- HfZr5Al2 (Pbam, No. 55): r2SCAN minimum Zr–Al interatomic distance 3.07 angstrom, minimum Hf–Al interatomic distance 3.08 angstrom, minimum Hf–Zr interatomic distance 3.08 angstrom, shortest Zr–Zr distance 3.08 angstrom
- CaPdAl4 (Cmcm): r2SCAN minimum Pd–Al interatomic distance 2.44 angstrom, shortest Al–Al distance 2.67 angstrom, minimum Ca–Al interatomic distance 3.02 angstrom
- Cs2CuMnBr6 (P4/nmm, No. 129): r2SCAN+U+rVV10 minimum Cu–Br interatomic distance 2.47 angstrom, minimum Mn–Br interatomic distance 2.53 angstrom, minimum Cs–Br interatomic distance 3.69 angstrom
- Pd5Cu7 (C2/m): r2SCAN minimum Pd–Cu interatomic distance 2.56 angstrom, shortest Cu–Cu distance 2.57 angstrom
- LaNiIr (P-6m2, No. 187): r2SCAN minimum Ni–Ir interatomic distance 2.39 angstrom, minimum La–Ir interatomic distance 3.16 angstrom
- Ti3Co2In (P4/mmm, No. 123): r2SCAN minimum Ti–Co interatomic distance 2.55 angstrom, shortest In–In distance 2.94 angstrom
- BaScPt2Ga2 (P-3m1, No. 164): r2SCAN minimum Pt–Ga interatomic distance 2.56 angstrom, minimum Sc–Pt interatomic distance 2.91 angstrom, minimum Ba–Ga interatomic distance 3.55 angstrom
- Hf6CO (C2/m): r2SCAN minimum Hf–C interatomic distance 2.23 angstrom, minimum Hf–O interatomic distance 2.25 angstrom